AlN (wurtzite), Lu content 50% of cation sites, cell and ions relaxed to zero stress, one Al₂₄Lu₂₄N₄₈ SQS cell, single ferroelectric domain by LDA (remark: not checked against measurements) => piezoelectric constant e33 2.98 C/m², piezoelectric constant e31 -0.82 C/m², piezoelectric constant e15 -0.19 C/m², substrate-clamped piezoelectric coefficient (e31,f) -3.35 C/m²
wurtzite AlN with Y on 41.7% of the cation sites, stress-free, one quasi-random Al28Y20N48 cell, single domain by PBEsol (remark: not checked against measurements) => piezoelectric constant e33 2.42 C/m², piezoelectric constant e31 -0.79 C/m², piezoelectric constant e15 -0.40 C/m², substrate-clamped piezoelectric coefficient (e31,f) -2.41 C/m²
AlN (wurtzite), Er content 4.17% of cation sites, cell and ions relaxed to zero stress, one Al₄₆Er₂N₄₈ SQS cell, single ferroelectric domain by PBEsol (remark: not checked against measurements) => piezoelectric constant e33 1.65 C/m², piezoelectric constant e31 -0.65 C/m², piezoelectric constant e15 -0.36 C/m², substrate-clamped piezoelectric coefficient (e31,f) -1.22 C/m²
polar orthorhombic (Pca21) ZrO2, (001) film at +2% biaxial strain, single domain, axis 1 the long one and 3 along the polarization as counted from fluorite by r²SCAN (remark: not checked against measurements) => piezoelectric constant e33 -2.16 C/m², piezoelectric constant e31 -3.41 C/m², piezoelectric constant e32 -2.26 C/m², piezoelectric constant e15 -0.63 C/m², piezoelectric constant e24 0.55 C/m²
wurtzite AlN co-doped with Zn (25% of cation sites) and Ge (25% of cation sites), cell and ions relaxed to zero stress, one Al₂₄Zn₁₂Ge₁₂N₄₈ SQS cell, single ferroelectric domain by HSE06 (remark: not checked against measurements) => piezoelectric constant e33 0.97 C/m², piezoelectric constant e31 -0.44 C/m², piezoelectric constant e15 -0.31 C/m², substrate-clamped piezoelectric coefficient (e31,f) -0.70 C/m²
polar orthorhombic (Pca21) ZrO₂ with Sc on 3.12% of the cation sites and F on 1.56% of the anion sites, zero external stress, one Zr₃₁ScO₆₃F SQS supercell, one domain, index 1 for the long axis and 3 for the polar axis, pointing along P relative to fluorite by LDA (remark: not checked against measurements) => piezoelectric constant e33 -1.69 C/m², piezoelectric constant e31 -1.18 C/m², piezoelectric constant e32 -1.68 C/m², piezoelectric constant e15 -0.19 C/m², piezoelectric constant e24 0.74 C/m²
polar o-ZrO₂ with 12.5% of the cations replaced by Tm and 3.12% of the O sites left vacant as compensation, zero external stress, one Zr₂₈Tm₄O₆₂ SQS supercell, one domain, index 1 for the long axis and 3 for the polar axis, pointing along P relative to fluorite by r²SCAN+rVV10 (remark: not checked against measurements; functionals disagree widely) => piezoelectric constant e33 -0.48 C/m²
polar o-HfO₂ with 6.25% of the cations replaced by La and 1.56% of the O sites left vacant as compensation, biaxially strained (+2%) (001) film, one Hf₃₀La₂O₆₃ special quasi-random supercell, monodomain state, direction 1 the long axis and direction 3 the polar axis, with P measured from fluorite by PBEsol (remark: not checked against measurements) => piezoelectric constant e33 -2.06 C/m², piezoelectric constant e31 -3.07 C/m², piezoelectric constant e32 -1.91 C/m², piezoelectric constant e15 -0.71 C/m², piezoelectric constant e24 0.37 C/m²
Ga₀.₇₅Sc₀.₂₅N (wurtzite), Gd content 4.17% of cation sites, cell and ions relaxed to zero stress, one Ga₃₄Sc₁₂Gd₂N₄₈ SQS cell, single ferroelectric domain by r²SCAN+rVV10 (remark: not checked against measurements) => piezoelectric constant e33 1.67 C/m², piezoelectric constant e31 -0.54 C/m², piezoelectric constant e15 -0.29 C/m², substrate-clamped piezoelectric coefficient (e31,f) -1.35 C/m²
Al₀.₆₇Sc₀.₃₃N (wurtzite), Gd content 8.33% of cation sites, cell and ions relaxed to zero stress, one Al₂₈Sc₁₆Gd₄N₄₈ SQS cell, single ferroelectric domain by LDA (remark: not checked against measurements) => piezoelectric constant e33 2.80 C/m², piezoelectric constant e31 -0.77 C/m², piezoelectric constant e15 -0.31 C/m², substrate-clamped piezoelectric coefficient (e31,f) -2.86 C/m²
Al₀.₆₇Sc₀.₃₃N (wurtzite), Gd content 2.08% of cation sites, cell and ions relaxed to zero stress, one Al₃₁Sc₁₆GdN₄₈ SQS cell, single ferroelectric domain by r²SCAN+rVV10 (remark: not checked against measurements) => piezoelectric constant e33 2.54 C/m², piezoelectric constant e31 -0.72 C/m², piezoelectric constant e15 -0.26 C/m², substrate-clamped piezoelectric coefficient (e31,f) -2.38 C/m²
polar o-ZrO₂ with 6.25% of the cations replaced by Ga and 1.56% of the O sites left vacant as compensation, zero external stress, one Zr₃₀Ga₂O₆₃ SQS supercell, one domain, index 1 for the long axis and 3 for the polar axis, pointing along P relative to fluorite by r²SCAN+rVV10 (remark: not checked against measurements) => piezoelectric constant e33 -1.33 C/m², piezoelectric constant e31 -1.30 C/m², piezoelectric constant e32 -2.01 C/m², piezoelectric constant e15 -0.20 C/m², piezoelectric constant e24 1.00 C/m²
polar o-HfO₂ with 12.5% of the cations replaced by In and 3.12% of the O sites left vacant as compensation, zero external stress, one Hf₂₈In₄O₆₂ SQS supercell, one domain, index 1 for the long axis and 3 for the polar axis, pointing along P relative to fluorite by LDA (remark: not checked against measurements) => piezoelectric constant e33 -1.22 C/m², piezoelectric constant e31 -1.07 C/m², piezoelectric constant e32 -1.06 C/m², piezoelectric constant e15 -0.06 C/m², piezoelectric constant e24 0.63 C/m²
wurtzite Al0.67Sc0.33N with Ge on 6.25% of the cation sites and compensating vacancies on 2.08% of the cation sites, stress-free, one quasi-random Al28Sc16Ge3N48 cell, single domain by LDA (remark: not checked against measurements) => piezoelectric constant e33 2.81 C/m², piezoelectric constant e31 -0.63 C/m², piezoelectric constant e15 -0.27 C/m², substrate-clamped piezoelectric coefficient (e31,f) -2.58 C/m²
wurtzite AlN with B on 20.8% of the cation sites, stress-free, one quasi-random Al38B10N48 cell, single domain by HSE06 (remark: not checked against measurements) => piezoelectric constant e33 1.14 C/m², piezoelectric constant e31 -0.43 C/m², piezoelectric constant e15 -0.17 C/m², substrate-clamped piezoelectric coefficient (e31,f) -0.77 C/m²
wurtzite AlN co-doped with Li (4.17% of cation sites) and P (4.17% of cation sites), cell and ions relaxed to zero stress, one Al₄₄Li₂P₂N₄₈ SQS cell, single ferroelectric domain by r²SCAN+rVV10 (remark: not checked against measurements) => piezoelectric constant e33 1.51 C/m², piezoelectric constant e31 -0.60 C/m², piezoelectric constant e15 -0.30 C/m², substrate-clamped piezoelectric coefficient (e31,f) -1.03 C/m²
polar o-HfO₂ with 6.25% of the cations replaced by Er and 1.56% of the O sites left vacant as compensation, biaxially strained (+2%) (111) film, one Hf₃₀Er₂O₆₃ special quasi-random supercell, monodomain state, direction 1 the long axis and direction 3 the polar axis, with P measured from fluorite by r²SCAN+rVV10 (remark: not checked against measurements) => piezoelectric constant e33 -1.35 C/m², piezoelectric constant e31 -2.31 C/m², piezoelectric constant e32 -1.67 C/m², piezoelectric constant e15 -0.36 C/m², piezoelectric constant e24 0.62 C/m²
wurtzite Al0.75Sc0.25N with Zn on 8.33% of the cation sites and O on 8.33% of the anion sites, stress-free, one quasi-random Al32Sc12Zn4N44O4 cell, single domain by r²SCAN+rVV10 (remark: not checked against measurements) => piezoelectric constant e33 2.34 C/m², piezoelectric constant e31 -0.72 C/m², piezoelectric constant e15 -0.28 C/m², substrate-clamped piezoelectric coefficient (e31,f) -2.00 C/m²
Al₀.₆₇Sc₀.₃₃N (wurtzite), B content 16.7% of cation sites, (0001) film, +2% biaxial strain, one Al₂₄Sc₁₆B₈N₄₈ SQS, single-domain by r²SCAN (remark: not checked against measurements) => piezoelectric constant e33 2.80 C/m², piezoelectric constant e31 -0.46 C/m², piezoelectric constant e15 -0.20 C/m², substrate-clamped piezoelectric coefficient (e31,f) -2.33 C/m²
polar orthorhombic (Pca21) ZrO₂ with 12.5% Ge on the cation sites, the dopants filling adjacent cation planes in turn, normal to the a axis, cell and ions relaxed to zero stress, Zr₂₈Ge₄O₆₄ cell, single-domain state, 1 along the long axis, 3 along P measured from the fluorite phase by r²SCAN+rVV10 (remark: not checked against measurements) => piezoelectric constant e33 -1.53 C/m², piezoelectric constant e31 -1.52 C/m², piezoelectric constant e32 -1.78 C/m², piezoelectric constant e15 -0.20 C/m², piezoelectric constant e24 0.77 C/m²
polar o-ZrO₂ with 3.12% of the cations replaced by Mg and 1.56% of the O sites left vacant as compensation, biaxially strained (+1%) (001) film, one Zr₃₁MgO₆₃ special quasi-random supercell, monodomain state, direction 1 the long axis and direction 3 the polar axis, with P measured from fluorite by LDA (remark: not checked against measurements) => piezoelectric constant e33 -1.90 C/m², piezoelectric constant e31 -1.48 C/m², piezoelectric constant e32 -1.72 C/m², piezoelectric constant e15 -0.28 C/m², piezoelectric constant e24 0.69 C/m²
polar orthorhombic Hf₀.₅Zr₀.₅O₂ with Ce substituting for 18.8% of the cations, zero external stress, one Hf₁₃Zr₁₃Ce₆O₆₄ SQS supercell, one domain, index 1 for the long axis and 3 for the polar axis, pointing along P relative to fluorite by LDA (remark: not checked against measurements) => piezoelectric constant e33 -1.37 C/m², piezoelectric constant e31 -0.44 C/m², piezoelectric constant e32 -1.14 C/m², piezoelectric constant e15 0.01 C/m², piezoelectric constant e24 0.79 C/m²
polar o-ZrO₂ with 18.8% of the cations replaced by Er and 4.69% of the O sites left vacant as compensation, zero external stress, one Zr₂₆Er₆O₆₁ SQS supercell, one domain, index 1 for the long axis and 3 for the polar axis, pointing along P relative to fluorite by PBEsol (remark: not checked against measurements; the polar phase is strongly distorted; a more distorted form of the stress-free polar phase is lower) => piezoelectric constant e33 0.10 C/m², piezoelectric constant e31 1.32 C/m², piezoelectric constant e32 -0.05 C/m², piezoelectric constant e15 0.28 C/m², piezoelectric constant e24 0.90 C/m²
polar orthorhombic (Pca21) HfO2 with Sc on 6.25% of the cation sites and compensating vacancies on 1.56% of the O sites, stress-free, one quasi-random Hf30Sc2O63 cell, single domain, axis 1 the long one and 3 along the polarization as counted from fluorite by r²SCAN+rVV10 (remark: not checked against measurements) => piezoelectric constant e33 -1.25 C/m², piezoelectric constant e31 -1.37 C/m², piezoelectric constant e32 -1.34 C/m², piezoelectric constant e15 -0.20 C/m², piezoelectric constant e24 0.61 C/m²